Simulation summary

At the LDA level, Sc5AlGaN7 (space group R3m) (remark: doubtful: the gap is so narrow that the bands may be crossed or inverted) shows a calculated band gap of 0.11 eV. According to WC, LaNiSb (space group P63/mmc) (under biaxial strain of +1.2% in the (10-10) plane) has a calculated band gap of 0.00 eV. According to AM05, BaSrCuAsO (space group Cm) (remark: doubtful: a label or description may not fit the structure that was computed) has a calculated band gap of 0.53 eV. At the optPBE-vdW level, Co6GaAl5 (space group Cmmm) (under biaxial strain of -0.5% in the (001) plane) shows a calculated band gap of 0.00 eV. According to LDA, C23H6F10O2S2 (space group P-1) has a calculated band gap of 1.38 eV. At the PBE0 level, InSiTe3 (space group C2/m) shows a calculated band gap of 1.75 eV. According to HSE06, AmS2 (space group P21/m) (remark: not the ground state) has a calculated band gap of 0.00 eV. At the r²SCAN level, B7Bi3As2Sb2 (space group R3m) shows a calculated band gap of 0.30 eV.